[hybrid DFT (HSE06)] As2Ga2SeSn (space group R3m, #160): calculated E_g^dir = 0.62 eV
[hybrid DFT (HSE06)] N6OSn3Zn4 (space group I-4m2, #119): calculated E_g^dir = 1.26 eV
[hybrid DFT (HSE06)] F6NaP (space group P2_1/c, #14): calculated E_g^dir = 10.09 eV
[hybrid DFT (HSE06)] Fe3O4 (space group C2/m, #12): calculated E_g^dir = 0.32 eV, volumetric mass density = 5.13 g/cm³ [lab value: Fe3O4 (cubic, Fd-3m): density = 5.18 g/cm³ (293 K)]
[DFT (r2SCAN)] LiAlO2 (space group P63/mmc): calculated E_g^dir = 7.13 eV
[DFT (r2SCAN)] Cu2NiO3 (space group C2, #5): calculated E_g^dir = 0.68 eV
[hybrid DFT (HSE06)] AuF4Li (space group P4_2/m, #84): calculated E_g^dir = 4.84 eV
[hybrid DFT (HSE06)] Be2N3Re (space group P6_3/mmc, #194): calculated E_g^dir = 2.47 eV